DFT results

TaNb2WS8 (Imm2), neutral tantalum-on-niobium antisite, 24-atom simulation cell, with respect to the elemental phases by r²SCAN+D3(BJ) (remark: doubtful: the cells may differ in a second way, such as a distortion that only some of them made, so their differences needn't come from the stated change) => formation energy -0.08 eV
MgIn5Se8 (I-4m2), neutral selenium interstitial, 28-atom simulation cell, with respect to the elemental phases by PBEsol => formation energy 0.80 eV